{"compound": "Sc6NiZn5(010) surface", "space_group": "Cmmm", "system": "slab thickness = 20.8 Å", "method": "r²SCAN", "electron work function [eV]": 3.87}
{"compound": "Pd3CuGa2", "space_group": "Ibam", "system": "(010) surface, 6.6 Å film", "method": "GGA-PBEsol", "D(E) averaged from about 0.2 eV below to about 0.2 eV above EF [states/eV per atom]": 0.357}
{"compound": "Sn5Te6", "space_group": "C2/m", "method": "DFT-LDA", "remark": "doubtful: it includes the strain energy of another functional's geometry", "ΔEf [eV atom⁻¹]": -0.22}
{"compound": "YSc5N6", "space_group": "P4/mmm", "system": "neutral vacancy on the nitrogen sublattice (site 3 of 4), 48-atom simulation cell, with respect to the elemental phases", "method": "r2SCAN+D3(BJ)-ATM", "remark": "doubtful", "defect formation enthalpy ΔHf [eV]": 3.91}